{"formula": "Ag4Ga2MgZn2", "sg": "No. 12", "xc": "DFT (r2SCAN)", "remark": "metallic, and in good metals electrons carry most of the heat", "bulk over shear modulus": 4.12, "longitudinal sound speed [km/s]": 3.69, "transverse sound speed [km/s]": 1.58, "mean sound speed [km/s]": 1.79, "Debye temperature [K]": 209, "minimum lattice thermal conductivity [W/(m K)]": 0.59}
{"formula": "AgS2", "sg": "No. 13", "xc": "DFT (r2SCAN)", "reflectance (450 nm) [%]": 19, "reflectance (550 nm) [%]": 16, "reflectance (633 nm) [%]": 41, "reflectance (650 nm) [%]": 43}
{"formula": "ordered Hf0.4Zr0.6", "sg": "No. 15", "xc": "DFT (r2SCAN)", "volume [Å³/atom]": 23.0}
{"formula": "CaCu2F8", "sg": "No. 97", "xc": "DFT (r2SCAN)", "electron density of states mass [m_e]": 7.3, "effective density of conduction states at 300 K [per cm³]": 5e+20, "distance to the next conduction band [eV]": 0.06, "hole mass [m_e]": 7.2, "hole density of states mass [m_e]": 11, "effective density of valence states at 300 K [per cm³]": 9.8e+20}